Formula & Symmetry & Functional & Volume per atom [Å3/atom] \\
\hline
InAl2BAs4 & P3m1 & PET-OMat-S (machine-learned potential) & 22.5 \\
InAl2BP4 & P3m1, trigonal & PBEsol+D3(BJ) & 18.9 \\
Sn3Ge4Se4Te3 & R3m & SevenNet-0 (machine-learned potential) & 28.0 \\
SiSn & P-3m1, trigonal & PBEsol & 26.5 \\